Simulation summary

Q: What does HSE06 give for a copper interstitial in amorphous La₂O₃ (remark: this method missed its lab check; a learned potential made the glass; often inside a band)?
A: The standard deviation of the vertical +1 → +2 trap level above the valence band edge, taken over sites is 0.52 eV.

Task: estimate the HSE06 result for an yttrium substitutional on silicon in amorphous SiN₁.₃₃₃ (remark: this method missed its lab check in oxides; a learned potential made the glass; only 3 of 6 sites gave a value).
Answer: standard deviation of the vertical 0 → -1 trap level above the valence band edge, taken over sites 0.08 eV